DFT results

CuBe4O5 in C2 by r2SCAN+U → lowest optical phonon frequency 104 cm^-1